Simulation summary

* (010)-oriented Cu2 Hf1 Se4 Tl2 surface (C2/m), 3.8 Å film: HISS+SOC theoretical energy gap 2.11 eV
* O1 Ti3 Zn2 (P4_132), Al_Zn center, 1 in 8: r2SCAN+rVV10 density of electronic states g(E) within roughly 0.4 eV on either side of the Fermi level 0.782 states/eV per atom
* Zr2TiAu (P4/mmm), (110) surface, 6.6 Å film: vdW-DF (remark: doubtful: it includes the strain energy of another functional's geometry) surface energy γ 1.64 J/m2
* YScCr2O8 (I-4m2): HSE06 hybrid DFT (remark: doubtful) theoretical energy gap 1.23 eV